compound	space group	theory	lowest optical phonon frequency at Γ (imaginary shown as negative) [cm⁻¹]
YCu2GeSi	I4mm	r²SCAN	91.03